DFT results

According to a collision-limit estimate on ωB97M-V//PBE0-D3(BJ), the gas-phase reaction InMe2(SiH3) → InMe2 + SiH3 (remark: not checked against measurements) has an upper-bound log10 k(p→∞) at 200 °C, with k in s⁻¹ of -11.3, an upper-bound log10 k(p→∞) at 300 °C, with k in s⁻¹ of -6.2 and an upper-bound log10 k(p→∞) at 400 °C, with k in s⁻¹ of -2.6.